a collision-limit estimate on PBE0-D3(BJ) run on gas-phase reaction FeCpI(CO)2 → FeI(CO)2 + Cp (remark: not checked against measurements; a ground state's spin is unsure) finished: log10 of an upper bound on the high-pressure rate constant in s⁻¹ (200 °C) = -7.7, log10 of an upper bound on the high-pressure rate constant in s⁻¹ (300 °C) = -2.5, log10 of an upper bound on the high-pressure rate constant in s⁻¹ (400 °C) = 1.1
HSE06 on r²SCAN geometries run on Si (Fd-3m), Si vacancy at the perfect screw dislocation, Burgers vector 1/2⟨110⟩, line along ⟨110⟩, core structure: glide set, reconstructed with a double period, one defect per 15.4 Å of line (remark: the same calculation in r2SCAN missed its lab check; the clean core has a lower form) finished: binding energy to the dislocation (positive if they attract, charge 0) = 2.60 eV